Calculated properties

Within LDA on r²SCAN+rVV10 geometries, w-InN with a 180° domain wall on (11-20) (the armchair inversion boundary, at +2% biaxial strain across the polar axis) (remark: not checked against measurements; one structure has almost no gap) is found to have a wall energy of 231.7 mJ/m² and a barrier for the whole wall to move one step of 168.5 mJ/m².